{"compound": "Si(100)-(2×1), with one H on each dimer atom", "system": "F atom (in C5HCuF6O2; bonded to C; one of 6 alike) of the adsorbed product of the step Si-H* + Cu(hfac)2 → Si-Cu(hfac)* + Hhfac, coverage 0.85 per nm²", "method": "r2SCAN+rVV10", "remark": "the product may have lower forms", "bond length F-C [Å]": 1.34, "height above the adsorbate-free surface's top heavy atom [Å]": 6.0}